First-principles data

Formula & Space group & Functional & AFQMC atomization energy per atom [eV per atom] & Correlation share of E$_{coh}$ [%] & experiment \\
\hline
GaInAsP & #160 & AFQMC on cohesion (with the RPA's size correction) & 3.35 & 49 & - \\
InKO$_2$ & #166 & AFQMC on cohesion (with the RPA's size correction) & 4.094 & 46 & - \\
orthorhombic GeS & #62 & AFQMC on cohesion (with the RPA's size correction) & 3.781 & 54 & cohesive energy 715 kJ/mol (heats of formation) \\
CdLiRbO$_2$ & #12 & AFQMC on cohesion (with the RPA's size correction) & 3.30 & 47 & - \\
wurtzite MgTe & - & AFQMC on cohesion (with the RPA's size correction) & 3.053 & 32 & MgTe (phase not stated): cohesive energy 2.86 eV per atom (heats of formation) \\
Be$_3$ZnSe$_4$ & #215 & AFQMC on cohesion (with the RPA's size correction) & 3.738 & 31 & - \\
Cu$_2$CaS$_2$ & #164 & AFQMC on cohesion (with the RPA's size correction) & 4.082 & 41 & - \\
SnBaO$_3$ & #148 & AFQMC on cohesion (with the RPA's size correction) & 5.11 & 42 & - \\
hexagonal Y2O2S & P-3m1 & AFQMC on cohesion (with the RPA's size correction) & 6.998 & 28 & - \\
chalcopyrite MgGeAs$_2$ & - & AFQMC on cohesion (with the RPA's size correction) & 3.22 & 50 & - \\
CsSbO3 & R-3 & AFQMC on cohesion (with the RPA's size correction) & 4.04 & 54 & - \\
anti-Ruddlesden-Popper Sr$_4$Sb$_2$O & - & AFQMC on cohesion (with the RPA's size correction) & 3.924 & 38 & - \\